Computed values

| formula | system | method | remark | result |
|---|---|---|---|---|
| amorphous In-Zn oxide (In:Zn = 1:5) | Zn atom (bonded to 4 O at 1.95 to 2.10 Å), defect-free, quenched sample 6 | HSE06 on r2SCAN geometries | such values missed their lab check; a learned potential made the glass; the sign means little, as η is near 1 | ⁶⁷Zn NMR quadrupolar coupling parameter C_Q 16.9 MHz |
| amorphous In-Zn mixed oxide with a molar In-to-Zn ratio of 1:3 | Zn atom (bonded to 4 O; 3.43 Å from the defect) at an O vacancy (charge 0; the missing O was bonded to 2 In and 1 Zn; nearest metals In at 2.0 Å, In at 2.1 Å, Zn at 2.6 Å, Zn at 2.8 Å and Zn at 3.4 Å) | LAK on r2SCAN geometries | such values missed their lab check; a learned potential made the glass; it may ionize in a larger cell | ⁶⁷Zn NMR quadrupolar coupling parameter C_Q -21.8 MHz |
| amorphous In-Ga-Zn oxide (In:Ga:Zn = 1:3:6) | Zn atom (bonded to 4 O; 3.93 Å from the defect) at an O vacancy with one H 3.6 Å away (charge -1; as H on metal; the missing O was bonded to 4 Zn; the metals nearest to the vacant site are Zn at 1.6 Å, In at 1.6 Å, Zn at 1.9 Å, Zn at 3.3 Å and Zn at 3.5 Å) | r2SCAN | such values missed their lab check; a learned potential made the glass; metals trap two of the electrons, and in HSE06 such forms are almost never as stable as charge +1 | ⁶⁷Zn NMR quadrupolar coupling parameter C_Q 26.9 MHz; ηQ 0.57 |
| amorphous Ga-Zn mixed oxide with a molar Ga-to-Zn ratio of 1:5 | Zn atom (bonded to 3 O; to 4 O without the defect; 2.25 Å from the defect) at an O vacancy holding two H (charge +2; as one H on metal and a hydroxyl; the missing O was bonded to 4 Zn; nearest metals Zn at 1.9 Å, Zn at 1.9 Å, Zn at 2.3 Å, Zn at 2.9 Å and Zn at 3.1 Å) | LAK on r2SCAN geometries | such values missed their lab check; a learned potential made the glass | ⁶⁷Zn NMR quadrupolar coupling parameter C_Q 52.4 MHz |
| amorphous InGaZnO_x (In/Ga/Zn molar ratio 5/1/6) | Zn atom (bonded to 5 O; 2.36 Å from the defect) at interstitial H (charge -1; as a hydroxyl; nearest metals Zn at 2.4 Å, Zn at 2.4 Å, Zn at 2.4 Å, Ga at 2.6 Å and In at 2.7 Å) | HSE06 on r2SCAN geometries | such values missed their lab check; a learned potential made the glass; it may ionize in a larger cell; metals trap two of the electrons, and in HSE06 such forms are almost never as stable as charge +1; includes a lasting rearrangement of the glass; the sign means little, as η is near 1 | ⁶⁷Zn NMR quadrupolar coupling parameter C_Q -20.2 MHz |
| amorphous In-Zn oxide (In:Zn = 1:2) | Zn atom (bonded to 5 O at 1.98 to 2.19 Å), defect-free, quenched sample 3 | HSE06 on r2SCAN geometries | such values missed their lab check; a learned potential made the glass | ⁶⁷Zn NMR quadrupolar coupling parameter C_Q -7.1 MHz |
| amorphous Ga-Zn mixed oxide with a molar Ga-to-Zn ratio of 1:2 | Zn atom (bonded to 4 O at 1.92 to 2.05 Å), quenched structure 6, no defects | r2SCAN | such values missed their lab check; a learned potential made the glass | ⁶⁷Zn NMR quadrupolar coupling parameter C_Q -15.6 MHz; ηQ 0.56 |
| amorphous In-Zn mixed oxide with a molar In-to-Zn ratio of 2:1 | Zn atom (bonded to 4 O at 1.90 to 2.09 Å) (the higher in coupling of 2 such), quenched structure 7, no defects | HSE06 on r2SCAN geometries | such values missed their lab check; a learned potential made the glass | ⁶⁷Zn NMR quadrupolar coupling parameter C_Q -21.8 MHz |